| compound | system | method | remark | harmonic normal-mode frequency [cm⁻¹] |
|---|---|---|---|---|
| hydroxylated (101) face of α-cristobalite SiO$_{2}$ with 4.9 OH nm⁻² present as single silanols | band of the Ru-C stretch of CH bonded to two C and Ru (one mode per cell) at the reacting site before the step O-Ru(C5H5)* + HCOOH → O-Ru(O2CH)* + CpH (earlier: RuCp2 binds at O-H and loses Cp as CpH), cell area 1.6 nm² | rev-vdW-DF2 | such values missed their lab check in r2SCAN+rVV10; less sure, as it couples to atoms that were held | 447 |